Simulation summary

* LiAgSe [P21], +1.5% biaxial strain in the (001) plane: DFT (PBEsol) energy relative to the unstrained cell 1.447 meV/atom, mean in-plane stress, positive in tension 0.914 GPa